- triclinic CrCaP<sub>2</sub>O<sub>7</sub> in P-1, triclinic: HSEsol (remark: not the ground state) computed maximum gap around the Fermi energy 4.067 eV, computed highest occupied to lowest unoccupied eigenvalue gap 4.067 eV, largest on-site spin moment 3.308 Bohr magnetons
- RbTl2Tb3S6 in C2/m: GGA-PBEsol magnetic moment 1.50 Bohr magnetons per atom
- rhombohedral TaSiC<sub>2</sub> in R3m, rhombohedral: r²SCAN mean density of states in a window of roughly ±0.4 eV centred on E<sub>F</sub> 0.281 states/eV per atom
- tetragonal ZnCuBa<sub>2</sub>O<sub>4</sub> in P4/mmm, tetragonal, Al atom occupying a Cu lattice site, on 1 of 4 sublattice sites: r²SCAN (remark: doubtful) energy of substitution -4.37 eV
- tetragonal ordered In<sub>0.8</sub>Ga<sub>0.2</sub>As(100) in I-4, tetragonal, 19.0 Å slab: GGA-PBEsol electron affinity 4.03 eV
- triclinic ordered BeAl<sub>0.5</sub>Ga<sub>0.5</sub>SiN<sub>3</sub> in P1, triclinic: r²SCAN harmonic average of the effective mass of holes over crystal directions 0.847 m_e, VRH shear modulus G 156.5 GPa, VRH Young's modulus 379.9 GPa, ΔE<sub>mix</sub> vs. Cc BeAlSiN<sub>3</sub> and Cc BeGaSiN<sub>3</sub> 1.164 meV atom⁻¹, ν<sub>H</sub> 0.214, polycrystalline longitudinal elastic wave velocity v<sub>l</sub> 10.57 km/s
- rhombohedral Zn<sub>2</sub>Cu<sub>2</sub>PdTi<sub>2</sub>(10-11) in R-3m, rhombohedral, 3.6 Å slab: HSE computed bandgap energy 0.00 eV
- monoclinic Al<sub>8</sub>Ag<sub>4</sub>Y in C2/m, monoclinic, neutral Ag vacancy, 26-atom supercell, referenced to the pure elements: vdW-DF3-opt1 (remark: doubtful: it includes the strain energy of another functional's geometry) formation enthalpy 0.20 eV